Computed values

[MACE-MPA-0 (machine-learned potential)] Pb3GeO8 (R-3): incompressibility = 153 GPa
[PET-MAD-S 1.6 (machine-learned potential)] Al3Ni2 (Immm), +1% biaxial strain in the (100) plane: volume per atom = 13.2 Å^3/atom
[r2SCAN meta-GGA] Zr2PdP3 (P-4m2): theoretical density = 6.097 g/cm^3, mean nearest-neighbor separation = 2.620 Å, lattice parameter a = 3.601 Å, lattice parameter c = 8.020 Å, average distance from the P site to its first coordination shell = 2.693 Å
[r2SCAN meta-GGA] Sc₃ZnAl₂ (No. 123), biaxial ε_∥ = +3%, (110) plane: lattice parameter a = 3.344 Å, lattice parameter c = 10.69 Å, theoretical density = 3.536 g/cm^3, mean nearest-neighbor separation = 2.906 Å, shortest Zn–neighbor distance in the first coordination shell = 2.867 Å, distance from Zn to its farthest first-shell neighbor = 2.947 Å